First-principles data

r2SCAN gives the (100) surface of LaCuZnGa2 (space group I-4m2) (4.3 Å film) a mean nearest-neighbour distance of 2.575 Å, a vertical distance between the film's topmost and bottommost nuclei of 2.509 Å and a shortest interatomic distance of 2.435 Å.